{"formula": "monoclinic Pt₂Li₃AgH₄", "sg": "C2", "xc": "LDA", "remark": "doubtful: the cell and its end members may not have kept one structure", "mixing energy relative to PtAg₂H₂ and PtLi₂H₂ in the Immm structure [meV atom⁻¹]": 2.970}
{"formula": "orthorhombic FeCoPt₂", "sg": "Pmmm", "xc": "GGA-PBE", "atomic volume [Å³ per atom]": 13.2}
{"formula": "rhombohedral AlNbN₂", "sg": "R-3m", "xc": "LDA", "N(E) within ~0.2 eV of E_F [states/eV per atom]": 0.226}
{"formula": "hexagonal graphite (carbon)", "case": "nanosheet, 1-layer slab", "xc": "rVV10", "⟨d_NN⟩ [Å]": 1.427, "geometric thickness (center to center of the outermost atoms) [Å]": 0.000, "cell parameter a [Å]": 2.471}
{"formula": "MoReS2Te2", "sg": "Imm2", "case": "As substituting for Te (next to 2 Mo and 1 Re), 1 in 8", "xc": "PET-OMAD-S (machine-learned potential)", "substitution energy E_sub [eV]": 0.67}
{"formula": "B1 scandium nitride(001)", "case": "13.4-Å-thick slab", "xc": "LDA", "work function Φ [eV]": 3.86}
{"formula": "orthorhombic ordered Mg₀.₅Zn₀.₅O", "sg": "Pmn2₁", "case": "manganese at the zinc position (Mn_Zn), site fraction 1/8", "xc": "GGA-PBEsol", "cell parameter a [Å]": 3.273, "b-axis length [Å]": 5.621, "c-axis length [Å]": 5.184, "average bond length at the dopant site (4 nearest neighbors) [Å]": 2.026, "relative change in volume per atom [%]": 0.568}
{"formula": "monoclinic ordered W₀.₂₅Mo₀.₇₅Te₁.₂₅Se₀.₇₅", "sg": "Pm", "xc": "LDA", "remark": "doubtful", "CBM effective mass [mₑ]": 0.58}
{"formula": "monoclinic ordered Hf₀.₈Zr₀.₂N", "sg": "Cm", "case": "neutral hafnium vacancy (V_Hf) (site 3 of 4), cell size N_atoms = 30", "xc": "r²SCAN", "N(E) within ~0.4 eV of E_F [states/eV per atom]": 0.275}
{"formula": "rhombohedral Sb₂Se₂Te", "sg": "R-3m", "case": "nanosheet, 2 layers thick", "xc": "HSE03", "CBM depth below vacuum [eV]": 4.64}
{"formula": "osbornite (titanium nitride)", "case": "(001) slab, 8.4-Å-thick slab", "xc": "GGA-PBEsol", "⟨d_NN⟩ [Å]": 2.027, "separation of the film's two opposite outermost atomic planes [Å]": 6.387, "smallest interatomic separation [Å]": 1.955}
{"formula": "brucite MgH₂O₂", "sg": "P-3m1", "case": "nanosheet, 5 layers thick", "xc": "optB86b-vdW", "CBM effective mass [mₑ]": 0.89}
{"formula": "orthorhombic Ge₂PBr", "sg": "Pmn2₁", "case": "nanosheet, 2 layers thick", "xc": "HSE06@PBE", "ionization energy [eV]": 5.72}
{"formula": "Ta2WMoP4", "sg": "Cm", "case": "As substituting for P (next to 2 Mo and 4 Ta), 25% As", "xc": "GGA-PBEsol", "N(E) within ~0.4 eV of E_F [states/eV per atom]": 0.416}
{"formula": "ordered PbSe₀.₆₂₅S₀.₃₇₅", "case": "nanosheet", "xc": "HSE06@PBE", "CBM depth below vacuum [eV]": 2.83}
{"formula": "monoclinic ScGaO₃", "sg": "Cm", "xc": "GGA-PBEsol", "mass per unit volume [g/cc]": 4.830, "⟨d_NN⟩ [Å]": 1.944, "cell parameter a [Å]": 11.78, "b-axis length [Å]": 3.090, "c-axis length [Å]": 6.418, "interaxial angle β in the conventional cell [degrees]": 106.7}
{"formula": "tetragonal TiAu₂(001)", "sg": "I4/mmm", "case": "12.7-Å-thick slab", "xc": "AM05", "net magnetization [μB/atom]": 0.11}
{"formula": "trigonal Cd₃Hg₃S₂Se₄", "sg": "P3m1", "case": "phosphorus at the selenium position (P_Se) (site 2 of 4), site fraction 1/12", "xc": "MACE-MPA-0 (machine-learned potential)", "substitution energy E_sub [eV]": 0.94}
{"formula": "tetragonal SrPd₂As₂(100)", "sg": "I4/mmm", "case": "4.4-Å-thick slab", "xc": "optB88-vdW", "N(E) within ~0.2 eV of E_F [states/eV per atom]": 0.414}
{"formula": "trigonal PdTeSe", "sg": "P3m1", "xc": "GGA-PBE", "N(E) within ~0.2 eV of E_F [states/eV per atom]": 0.430, "average v_F [10⁵ m/s]": 6.333}
{"formula": "monoclinic HfGeSiN₄", "sg": "Cc", "xc": "GGA-PBEsol", "ε_s": 14.9}
{"formula": "BaSr2Cl6", "sg": "P-6", "xc": "HSE06@PBE", "calculated bandgap [eV]": 5.88}
{"formula": "Rb2Al2As2O7", "sg": "Imm2", "case": "N substituting for O (3-fold site), 14.3% N", "xc": "r²SCAN", "calculated width of the largest electronic gap close to E_F [eV]": 2.175, "calculated gap between the highest occupied and lowest unoccupied levels [eV]": 1.449}
{"formula": "cubic Li₃Ag(110)", "sg": "Fm-3m", "case": "9.1-Å-thick slab", "xc": "AM05", "surface energy [J/m²]": 0.71}